[HSE06 on r²SCAN geometries] amorphous In-Ga-Zn-O (In:Ga:Zn = 4:2:3), Zn atom (bonded to 3 O; to 4 O without the defect; 2.01 Å from the defect) at an O vacancy (charge 0; the missing O was bonded to 2 In and 1 Zn; nearest metals In at 1.8 Å, Zn at 2.0 Å, In at 2.1 Å, In at 3.5 Å and Ga at 3.5 Å) (remark: such values missed their lab check; a learned potential made the glass): C_Q(⁶⁷Zn) = 48.1 MHz
[LAK on r²SCAN geometries] AlP (F-43m) with Ge replacing 1.56% of the P atoms (3.8×10²⁰ cm⁻³), periodic dopant array, charge state q = 0, cell fixed to the undoped r2SCAN lattice, local symmetry 3m, no SOC (remark: not checked against measurements; another form is close in energy, and other methods may prefer it; the valence band edge is ill-defined): shift on doping of the fourth-lowest level into which the valence band edge splits (majority spin) = 0.234 eV, spectral weight of the fourth-lowest level into which the valence band edge splits (majority spin) = 29 %
[DD-r²SCAN] zinc blende SiC, cobalt substituting for silicon, M_tot = 4 μ_B at q = -1, M_tot = 3 μ_B at q = -2 (remark: the spin is unsure; such values missed their lab check): reorganization energy in charge state -1, from the optimized geometry of charge state -2 = 0.25 eV, S (q = -1, from the q = -2 geometry) = 2.9, effective vibrational energy ħΩ of the charge -1 state along the -1/-2 configuration coordinate = 79 meV, reorganization energy in charge state -2, from the optimized geometry of charge state -1 = 0.25 eV, S (q = -2, from the q = -1 geometry) = 2.8, effective vibrational energy ħΩ of the charge -2 state along the -1/-2 configuration coordinate = 80 meV
[r²SCAN+rVV10] N-adsorbed Nb(110) (θ = 13.0 N/nm², initially adsorbate-free surface), A = 0.92 nm² per surface cell (remark: a rebuilt layer, which a real surface needn't reach): number of broken back bonds per cell = 4
[G0W0@ωB97X-D3(BJ)//ωB97X-D3(BJ)] gaseous RhF(OH), name: fluoro(hydroxo)rhodium (remark: not checked against measurements): binding energy of occupied level 7, counted from the highest, with levels of like energy grouped = 12.4 eV, binding energy of occupied level 8, counted from the highest, with levels of like energy grouped = 13.5 eV, binding energy of occupied level 9, counted from the highest, with levels of like energy grouped = 13.8 eV, binding energy of occupied level 10, counted from the highest, with levels of like energy grouped = 14.8 eV, binding energy of occupied level 11, counted from the highest, with levels of like energy grouped = 15.2 eV, binding energy of occupied level 12, counted from the highest, with levels of like energy grouped = 15.5 eV
[r²SCAN] cubic NbN (space group Fm-3m), under [111] uniaxial compressive stress (remark: in r2SCAN the structure is unstable, or nearly so, even before it's strained): relative volume change at 12% compressive strain = -3.2 %, relative volume change at 14% compressive strain = -3.5 %, relative volume change at 16% compressive strain = -3.7 %, relative volume change at 17.3% compressive strain = -3.9 %, relative volume change at 18% compressive strain = -4.0 %, relative volume change at 19% compressive strain = -4.1 %
[HISS + transition-state theory with a kT/h prefactor] twofold-coordinated N with a dangling bond (bonded to two Si) near Si3N4/Al0.25Ga0.75N interfaces on polar Al0.25Ga0.75N faces, 2.7 Å into the amorphous Si3N4 from interface 1, the metal face, (0001), of Al0.25Ga0.75N against Si3N4, total charge +1, reaction: among the atoms of N-H + H on an anion, a step that breaks Al-H, N-H and N-H and forms H-H and N-H (remark: one path at one site in one model; a more direct path may be much lower; not checked against measurements): order of magnitude, log10(k/s⁻¹), of the forward rate with zero-point vibrational energy correction at 125 °C = -17.7, order of magnitude, log10(k/s⁻¹), of the forward rate with zero-point vibrational energy correction at 400 °C = -5.0, log10 k_−1 (k_−1 in s⁻¹, reverse step, ZPE-corrected) at 125 °C = -17.6, log10 k_−1 (k_−1 in s⁻¹, reverse step, ZPE-corrected) at 400 °C = -4.9
[PBEsol] (101) surface of α-cristobalite SiO2 with 4.9 Q³ silanols/nm², band of the Hf-N stretch of N bonded to two C and Hf (mixed with the rock of CH3 bonded to C; one mode per cell) at the reacting site before the step O-Hf(NEtMe)(OH)2* + H2O → O-Hf(OH)3* + HNEtMe (earlier: Hf(NEtMe)4 binds at O-H and loses NEtMe as HNEtMe, then H2O replaces the grafted group's NEtMe with OH, releasing HNEtMe (twice)), A_cell = 1.6 nm² (remark: not checked against measurements; less sure, as it couples to atoms that were held; rough, from few k-points): integrated IR absorption intensity per cell, summed over both in-plane polarisations = 14 km/mol